First-principles data

Th2ZnMgN4 in Pmm2, No. 25 by revTPSS (remark: doubtful: it includes the strain energy of another functional's geometry) => excess enthalpy over a mechanical mixture of Pmmn MgThN2 and Pmmn ZnThN2 -6.164 meV per atom